1. Ru(0001) slab with an ordered (2×2) overlayer of O adatoms in threefold hcp positions (¼ monolayer), surface Ru atom (bonded to 2 H and 9 Ru, and to Si of the adsorbate; 1.1 Å below the adsorbate-free surface's top heavy atom) beside reacted SiH3(NiPr2) (split into C6H14NSi (on O and Ru) and 3 × H (on Ru)), adsorbate coverage of 0.99 per nm²: PBEsol ΔSCF on r2SCAN+rVV10 geometries (remark: its lab check passed, but had no case like this; other products may be lower) core-level Ru 3d5/2 binding energy (from the Fermi level, calibrated to one measured line) 279.69 eV, core-level Ru 3d5/2 binding-energy shift (relative to the substrate's own line) -0.30 eV